Within PET-MAD-S 1.6 (machine-learned potential), Ba2PbSiSe6 (C2) (remark: doubtful: the cell and its end members may not have kept one structure) is found to have an E_mix (ref. BaSiSe3 and BaPbSe3, both C2/m) of 38.87 meV atom⁻¹.